Calculations on GaN(10-10), with one F on each top Ga and one H on each top N, after adsorbing 8.1 HF per nm² (0.99 nm² cell) with r2SCAN+rVV10 (remark: a rebuilt layer, which a real surface needn't reach) yield a Q_Bader (mean, before modification) of surface N that ends up bonded to 1 added H of -1.61 e, a mean QTAIM (Bader) atomic charge of surface N in the modified surface, 1 added H attached of -1.46 e, an average backbond length to Ga before the modification for surface N bound to 1 of the added H (intact backbonds only) of 1.936 Å and a ⟨d(N–Ga)⟩ of the intact back bonds after modification for surface N bonded to 1 of the added H atoms of 1.951 Å.

Calculations on Si(111) slab with Br surface coverage of 2.6 atoms per square nanometre, built from the bare (2×2) surface with adatoms and rest atoms (surface unit cell of 1.53 nm²) with r2SCAN+rVV10 yield a Q_Bader (mean, before modification) of surface Si that ends up bonded to 1 added Br of 0.29 e, a mean QTAIM (Bader) atomic charge of surface Si in the modified surface, 1 added Br attached of 0.57 e, a d_bb(Si–Si), mean over intact back bonds, before modification, surface Si bonded to 1 added Br of 2.384 Å and a mean Si–Si back-bond length after modification, intact back bonds of surface Si bonded to 1 added Br of 2.387 Å.

Calculations on AlN(0001), with NH2 on three in four of the top Al atoms and NH3 on the rest, after adsorbing 1.0 HCl per nm² (1.00 nm² cell) with r2SCAN+rVV10 (remark: a rebuilt layer, which a real surface needn't reach; the polar slab has an unscreened field) yield a Q_Bader (mean, before modification) of surface N that ends up bonded to 1 added H of -2.49 e, a mean QTAIM (Bader) atomic charge of surface N in the modified surface, 1 added H attached of -2.07 e, an average backbond length to Al before the modification for surface N bound to 1 of the added H (intact backbonds only) of 1.887 Å and a ⟨d(N–Al)⟩ of the intact back bonds after modification for surface N bonded to 1 of the added H atoms of 1.890 Å.